rev-vdW-DF2 gives YAlCl$_{6}$ (space group C2) (-1% biaxial strain in the (001) plane) an electron band mass of 1.15 m0. SCAN+rVV10 gives Hg2Mg3S4Se (space group R3m) (+1.5% shear strain between [11-20] and [0001]) a m$_{h}$* (harmonic average over directions) of 0.321 m0. HISS gives GdSiO (space group C2/m) a calculated band-gap energy of 1.3 eV. optB88-vdW predicts that Re$_{2}$VS$_{4}$Se$_{2}$ (space group P3m1) has a net magnetic moment μ of 0.1 Bohr magnetons per atom.